A Si atom (bonded to 2 N and 2 C) of intact adsorbed SiMe2(NMe2)2 on bare Ta(110) (coverage 0.81 per nm²) was studied in r2SCAN ΔSCF on r2SCAN+rVV10 geometries (remark: its lab check passed, but had no case like this; at best metastable, as a reacted form is lower), where its core-level Si 2p3/2 binding energy (from the Fermi level, calibrated to one measured line) equals 102.13 eV.
Within optB88-vdW on rev-vdW-DF2 geometries, an ordered monolayer of the carboxylic acid C13H10O2 (R-COOH → RCOO* + ½ H2, R = biphenyl-4-yl) on pristine (110) face of RuAl (remark: this kind of calculation missed its lab check; r2SCAN+rVV10's magnetism here may be an artefact) is found to have a packing density with the lowest energy per molecule (out of 3.19 and 3.99) of 3.99 molecules/nm².